Compound	Symmetry	Case	Theory	Remark	Substitutional energy [eV]
ZrTeS4	-	Sb substituting for Te in a sheet, 1 in 6	WC	doubtful: it includes the strain energy of another functional's geometry	-0.45
Ti4Co7Ge6	Im-3m	Ga substituting for Co (6-fold site), 1 in 14	DFT-HSE06	-	3.38
MgTiFe4	F-43m	Ag substituting for Mg, 1 in 4	DFT-PBEsol	doubtful	0.59
B-tantalum pentoxide	C2/c	cadmium at the tantalum position, 1 in 8	DFT-r2SCAN	-	12.58
FeIr4ZnGa2	P4/mmm	germanium at the gallium position (site 1 of 2), 1 in 8	DFT-PBEsol	-	0.53
Ti2ZrMoC4	R3m	scandium at the zirconium position, 1 in 4	DFT-r2SCAN	-	0.13
Ca2GeS4	P21	N substituting for S (site 3 of 4), 1 in 16	BEEF-vdW	doubtful: it includes the strain energy of another functional's geometry	2.98
Nb2AgF12	-	Br substituting for F (site 3 of 6) in a sheet, 1 in 24	r2SCAN+D3(BJ)-ATM	-	1.43